Computed values

Task: estimate the DFT (LDA) result for B3GaN4 (P3m1).
Answer: formation energy -1.06 eV per atom

Q: What does DFT (r2SCAN) give for PdAg2Ga (Fmmm)?
A: The formation energy is -0.19 eV per atom.